Q: What does PBEsol at r2SCAN's lattice give for a beryllium–vacancy defect pair (BeGa–VO) in β-Ga2O3 [C2/m, monoclinic] (q = +1, Ga (4-fold) and O (3-fold) sites, Cs symmetry)?
A: The average distance between the defect Be atom and 3 neighboring O atoms is 1.573 angstrom.

Task: estimate the transition-state theory on RPBE//r2SCAN+rVV10 result for the reaction O-W(NtBu)2(NMe2)* + NH3 → O-W(NtBu)2(NH2)* + HNMe2 (co-reactant's ligand exchange; following O-H* + W(NtBu)2(NMe2)2 → O-W(NtBu)2(NMe2)* + HNMe2; the grafted W is bonded to one O of the surface) on (101)-oriented alpha-cristobalite SiO2 with a silanol number of 4.9 OH/nm2 (all single silanols) (lateral cell size 1.63 nm²) (remark: r2SCAN+rVV10 missed its lab check on barriers; a higher saddle may lie on the way).
Answer: base-10 logarithm of the forward reaction rate (s⁻¹ per vacant site) for the gaseous reactant at 1 Torr and 100 °C -13.1, base-10 logarithm of the forward reaction rate (s⁻¹ per vacant site) for the gaseous reactant at 1 Torr and 200 °C -10.1, base-10 logarithm of the forward reaction rate (s⁻¹ per vacant site) for the gaseous reactant at 1 Torr and 300 °C -8.2, base-10 logarithm of the forward reaction rate (s⁻¹ per vacant site) for the gaseous reactant at 1 Torr and 400 °C -6.8, base-10 log of the elementary-step rate constant, in s⁻¹, from the adsorbed initial state at 100 °C -6.6 and base-10 log of the elementary-step rate constant, in s⁻¹, from the adsorbed initial state at 200 °C -2.9

Q: What does PBEsol on r2SCAN geometries give for substitutional rhenium on an tantalum site in a-Ta40W35Si25 (avg. over sites) (remark: not checked against measurements; a learned potential made the glass; only 2 sites gave a value)?
A: The substitutional energy with respect to bulk rhenium and bulk tantalum is 0.37 eV.

Task: estimate the r2SCAN+rVV10 result for the etch step (*N)2(*NH)Si(OH) + HF(g) + H2O(g) → (*N)2(*NH)SiF + H2O(g) + H2O(g) (HF replacing OH, with H2O as the proton's relay) on β-Si3N4(0001) with 6.0 × 10¹⁴ OH/cm² and 6.0 × 10¹⁴ NH/cm² (1.50 nm² slab model) (remark: the surface is metastable, as it has a lower form).
Answer: change in zero-point energy on co-adsorption of the two molecules before they react 0.19 eV and vibrational zero-point energy of the separated products relative to that of the separated reactants 0.00 eV

Task: estimate the LDA + Landauer transport result for manganese at the Σ7 twist grain boundary on the (0001) plane of hcp ruthenium (substitutional at Ru site, 0.75 solute atoms/nm²) (remark: the same calculation in r2SCAN missed its lab check on pure metals' clean boundaries; what a magnetic solute adds depends strongly on the functional; may not be converged).
Answer: ΔγGB (specific resistance change from the clean GB) 0.012 fΩ m², areal resistance 0.634 fΩ m², average reflection probability R 51.6 % and Landauer G/A 0.8141 ×10¹⁵ S/m²

Q: What does HSE06 on r2SCAN geometries give for an In atom (bonded to 7 O at 2.03 to 2.59 Å) in amorphous 3:2:1 indium-gallium-zinc oxide (defect-free, melt-quenched sample 4) (remark: such values missed their lab check, which had only other elements; a learned potential made the glass)?
A: The quadrupole coupling constant C_Q of ¹¹⁵In is -297 MHz.

Task: estimate the PBEsol result for Zn/Mo co-substituted wurtzite GaN with cation-site fractions of 25% Zn and 8.33% Mo (zero stress, single Ga32Zn12Mo4N48 SQS, homogeneous polarization switching via the nonpolar h-BN-like phase) (remark: not checked against measurements; an electronic state is unsure; a structure has almost no gap, so the k-mesh may be too coarse; a structure wasn't relaxed in its final electronic state).
Answer: polarization reversal barrier 310.5 meV per formula unit and energy difference between the reversed and initial states at fixed dopant positions 15.0 meV per formula unit

Q: What does r2SCAN give for an O atom (neighbours Ga at 1.91 Å (which has 5 O), Zn at 1.93 Å (4 O), Zn at 2.05 Å (4 O), Zn at 2.08 Å (4 O); 2.76 Å from the defect) at interstitial H (charge -1; as H on metal; nearest metals Zn at 1.6 Å, Ga at 2.6 Å, Zn at 2.7 Å, Zn at 3.0 Å and Ga at 3.0 Å) in a-Ga-Zn-O (cation ratio Ga:Zn = 1:5) (remark: such values missed their lab check; a learned potential made the glass; usually not the lowest form at this charge; includes a lasting rearrangement of the glass; the sign means little, as η is near 1)?
A: The NQCC C_Q for ¹⁷O is 2.20 MHz and the quadrupole asymmetry parameter η is 0.98.

Q: What does r2SCAN on HSE06 geometries give for a magnesium–manganese defect pair (MgGa–MnGa) in wurtzite GaN [P6_3mc, hexagonal] (q = 0, S = 3/2, approximate Cs symmetry)?
A: The net spin magnetization summed over all Ga sites is 0.12 electrons, the net spin magnetization summed over all Mg sites is 0.00 electrons, the net spin magnetization summed over all Mn sites is 2.88 electrons and the net spin magnetization summed over all N sites is -0.01 electrons.

Q: What does HSE06 give for an antimony–tellurium defect pair (SbSi–TeSi) in diamond cubic Si (charge 0, spin 1/2, about C3v symmetry, nucleus: Si with 4 Si at 2.35 to 2.36 Å, 3.87 Å from the atom with the most spin, mean of 3 alike) (remark: the cell is far too small for this state)?
A: The N↑ − N↓ in the atom's Voronoi cell is 0.011 electrons, the s-orbital spin population in the atom's PAW sphere is 0.001 electrons, the local p-channel spin population (PAW-sphere projection) is 0.001 electrons and the Nd↑ − Nd↓ in the atom's PAW sphere is 0.001 electrons.

Task: estimate the r2SCAN on HSE06 geometries result for an yttrium–vacancy defect pair (YAl–VAl) in wurtzite AlN [P6_3mc, hexagonal] (charge -2, spin 1/2, about Cs symmetry, nucleus: N with 4 Al at 1.87 to 2.23 Å, 2.82 Å from the atom with the most spin) (remark: in a test radical the isotropic part was over 25% off the all-electron value).
Answer: isotropic hyperfine parameter A_iso of ¹⁴N 10.9 MHz and ¹⁴N anisotropic hyperfine constant b (A∥ = a + 2b) 3.43 MHz

Task: estimate the G0W0@ωB97X-D3(BJ)//ωB97X-D3(BJ) result for gaseous Zr(tBu)(OMe)3 (name: (tert-butyl)trimethoxozirconium) (remark: not checked against measurements).
Answer: ionization energy of occupied level 1, counted from the highest, degenerate levels grouped 7.8 eV, ionization energy of occupied level 2, counted from the highest, degenerate levels grouped 10.1 eV, ionization energy of occupied level 3, counted from the highest, degenerate levels grouped 10.5 eV, ionization energy of occupied level 4, counted from the highest, degenerate levels grouped 11.0 eV, ionization energy of occupied level 5, counted from the highest, degenerate levels grouped 11.3 eV and ionization energy of occupied level 6, counted from the highest, degenerate levels grouped 12.7 eV

Q: What does PBEsol give for Zr diffusion in bulk Mo (remark: the same calculation in r2SCAN missed its lab check)?
A: The migration barrier of the Zr_Mo–V_Mo complex is 1.35 eV.

Task: estimate the ωB97M-V//ωB97X-D3(BJ) result for the gas-phase protolysis GeCl2(OCH3)2 + CH3OH → GeCl(OCH3)3 + HCl (remark: this method missed its lab check on activation energies).
Answer: singlet TS enthalpy relative to isolated reactants (T = 298 K) 50.9 kJ/mol

Q: What does r2SCAN+rVV10 on rev-vdW-DF2 geometries give for an ordered monolayer of the carboxylic acid C13H26O2 (R-COOH → RCOO* + H*, R = dodecyl, H* on a surface anion) on uncovered (110) surface of SnO2 with the rutile structure (grafting density 4.66 molecules/nm², 2 per simulation cell) (remark: this kind of calculation missed its lab check; sensitive to the slab's thickness; such changes were mostly too negative; not every molecule is bonded to the surface; protons moved, so the layer isn't quite the equation's product)?
A: The work function change upon coating (vacuum level shift, no band bending) is -2.19 eV.

Q: What does RPBE//rev-vdW-DF2 give for Si3H8* → SiH3SiH2SiH2* + H* over Ni-terminated δ-Ni2Si(100) (axes b < a < c) in the presence of 5.7 Cl per nm² (lateral cell area: 1.05 nm²)?
A: The transition-state energy relative to the gas-phase reactant is 0.45 eV and the transition-state destabilisation relative to the clean surface, both energies referenced to the gas (positive = less stable) is 2.64 eV.

Task: estimate the r2SCAN result for an O atom (bonded to 2 Ga and 1 Zn at 1.84 to 1.94 Å) in amorphous 1:4:1 indium-gallium-zinc oxide (defect-free, melt-quenched sample 8) (remark: such values missed their lab check; a learned potential made the glass).
Answer: NQCC C_Q for ¹⁷O 5.37 MHz and quadrupole asymmetry parameter η 0.48

Q: What does r2SCAN on r2SCAN+rVV10 geometries give for one NO molecule in Si22C22O33H66 model of organosilicate glass (SiCOH) with a methyl-to-silicon ratio of 1 (lowest-energy site in one cell, centered 2.36 Å from the nearest atom of the pristine glass, shortest contact O–H 2.67 Å) (remark: not checked against measurements; the glass is a bond-switching model; the search can miss sites where the gas takes an electron or reacts)?
A: The solution energy E_sol (gas-phase reference, negative = bound) is -0.10 eV.

Q: What does LAK on r2SCAN geometries give for an O atom (bonded to 1 Ga and 2 Zn; 3.19 Å from the defect) at an O vacancy holding one H (charge +1; as H on metal; the missing O was bonded to 1 Ga and 2 Zn; nearest metals Zn at 1.8 Å, Ga at 1.8 Å, Ga at 2.8 Å, Zn at 2.9 Å and Zn at 3.4 Å) in amorphous 1:3:6 indium-gallium-zinc oxide (remark: such values missed their lab check; a learned potential made the glass)?
A: The NQCC C_Q for ¹⁷O is 4.91 MHz.

Task: estimate the optB88-vdW//rev-vdW-DF2 result for SiBrCl2* → SiBrCl* + Cl* on the Mo/Si-terminated (110) surface of tetragonal MoSi2 (remark: the same calculation in rev-vdW-DF2 missed its lab check).
Answer: forward barrier Ea,fwd, referenced to the adsorbed reactant 0.11 eV

Task: estimate the PBEsol result for the band of the antisymmetric Hf-O stretch of O bonded to four Hf (one mode per cell) at the reacting site after the step HfCl3* → HfCl2* + Cl* (earlier: HfCl4 dissociates at its bond to Cl) on adsorbate-free monoclinic HfO2(-111) (A_cell = 1.3 nm²) (remark: not checked against measurements; the product may have lower forms; less sure, as it couples to atoms that were held).
Answer: IR band intensity per simulation cell (electric field along the surface normal) 18 km/mol

Task: estimate the non-spin-polarized r2SCAN+rVV10//rev-vdW-DF2 result for the reaction Al(C2H5)Cl* → AlCl* + C2H5* on NiAl(100) (remark: the same calculation in rev-vdW-DF2 missed its lab check; these minima needn't be the lowest).
Answer: Ea (forward, from the last local minimum before the TS) 0.197 eV and reverse Ea from the product-side minimum next to the TS 0.919 eV

Task: estimate the r2SCAN result for rhodium substituting for tantalum (RhTa) in Ta5N6 [P6_3/mcm, hexagonal] (lowest-energy inequivalent site).
Answer: partial charge on rhodium from Bader analysis 0.67 e, atomic magnetic moment of rhodium 1.25 μB, V_rel 2.3 Å3, minimum Rh-N distance 2.23 angstrom and minimum Rh-Ta distance 2.78 angstrom

Q: What does r2SCAN give for an α-In2Se3-type single layer of GaInSe2Te whose five atomic planes run Se, Ga, Te, In, Se from the bottom up (AbBaC stacking (polar), lattice optimized for this stacking, energy zero at the polar form with the 4-fold metal below) (remark: not checked against measurements; rough, as the gap is nearly or fully closed; the gap closes away from the polar form, so it's sensitive to the k-mesh)?
A: The total energy referenced to the polar state is -4.40 meV per 5-atom cell.